DFT results

dimerized Si(100)-(2×1), θ(H) = 1 ML, one H on every dimer atom, reaction Si-H* + BCl3 → Si-BCl2* + HCl (ligand exchange on a hydrogen-ended surface), 1.18 nm² cell | r²SCAN+rVV10 (remark: not checked against measurements) | energy barrier measured from the adsorbed state: 1.45 eV | relative energy of the transition state (zero = separated reactants): 1.20 eV | reverse barrier height with respect to the products in their adsorbed state: 0.79 eV | overall kinetic barrier for reaction and desorption (largest cumulative climb between any state and a later one): 1.45 eV
OH-terminated SiO2(101) (α-cristobalite, single silanols, 4.9 OH nm⁻²), etch step (*O)Si(OH)3 + H3PO4(g) → *OH + Si(OH)3(OPO(OH)2)(g) (H3PO4 breaking the last Si-O back bond; once the site has reacted with 2 H2O), 1.63 nm² cell | RPBE//r²SCAN+rVV10 (remark: r2SCAN+rVV10 missed its lab check on barriers) | activation energy E_a with respect to the adsorbed reactant state: 2.14 eV | transition state energy E_TS referenced to the free reactants: 1.68 eV
Cl-terminated Si0.5Ge0.5(100)-(2×1) (one Cl per dimer atom), reaction Cl* + SiH4 → H* + SiH3Cl, 1.22 nm² cell | HSE06-D3(BJ)//r²SCAN+rVV10 (remark: r2SCAN+rVV10 missed its lab check on barriers; one random arrangement of the alloy) | reaction barrier from the adsorbed state: 1.28 eV | ΔE_TS (vs. separated reactants): 1.10 eV
clean Cu(100) slab, etch step HF(g) → F (on 2 Cu) + H (on 2 Cu) (HF breaking its H-F bond), 1.01 nm² cell | rev-vdW-DF2//r²SCAN+rVV10 (remark: not checked against measurements) | energy barrier from the adsorbed state: 0.56 eV | apparent activation barrier relative to the separated reactants: 0.41 eV | backward reaction barrier: 0.76 eV | maximum energy climb along the reaction path, from any state to a later one: 0.56 eV
amorphous Al2O3 with 7.2 OH per nm², reaction O-H* + AlMe3 → O-AlMe2* + CH4 (AlMe3 = trimethylaluminium), 1.11 nm² cell | ωB97M-V//r²SCAN+rVV10 (remark: r2SCAN+rVV10 missed its lab check on barriers; a lower path may exist; includes a surface proton's move; one patch of a glass that a learned potential made; the slab has a lower form) | reaction barrier from the adsorbed state: 0.56 eV
amorphous Si3N4 surface with 4.3 NH2 nm⁻² and 4.3 NH nm⁻², reaction AsH3 → AsH2* + H* (with the H going to the surface's N, opening one of the surface's Si-N bonds), 1.16 nm² cell | ωB97M-V//r²SCAN+rVV10 (remark: r2SCAN+rVV10 missed its lab check on barriers; its edge-sharing tetrahedra may be unusually reactive; one patch of a glass that a learned potential made; the slab has a lower form) | reaction barrier from the adsorbed state: 1.11 eV | ΔE_TS (vs. separated reactants): 0.69 eV
amorphous HfO2 with 6.7 OH per nm², reaction OH* + BuNH2 → C4H10N* + H2O (BuNH2 = butylamine), 1.19 nm² cell | r²SCAN+rVV10 (remark: this method missed its lab check on barriers; one patch of a glass that a learned potential made) | reaction barrier from the adsorbed state: 1.26 eV | ΔE_TS (vs. separated reactants): -0.24 eV
otherwise hydrogen-terminated Ge(110) surface, reaction BH3(g) → BH2* + H* (dissociative adsorption) at two bonded surface atoms (bare Ge and bare Ge), 1.36 nm² cell | HSE06-D3(BJ)//r²SCAN+rVV10 with a ωB97M-V cluster correction (remark: r2SCAN+rVV10 missed its lab check on barriers) | reaction barrier referenced to the starting point of the path: 0.17 eV | relative energy of the transition state (zero = separated reactants): -0.77 eV | backward reaction barrier: 0.61 eV
Mo(110) (clean surface), reaction Mo(PhEt)2 → Mo(PhEt)* + PhEt* (Mo(PhEt)2 = bis(ethylbenzene)molybdenum) at a full inhibitor layer of bis(dimethylamino)dimethylsilane (bound by SiMe2(NMe2)2 → SiC6H17N2* + ½ H2; 2.0 per nm²), 1.54 nm² cell | rev-vdW-DF2//r²SCAN+rVV10 (remark: not checked against measurements; a higher saddle may lie on the way; from a constrained structure, not a true saddle; the inhibitors move aside, over an unknown barrier) | reaction barrier from the adsorbed state: 3.96 eV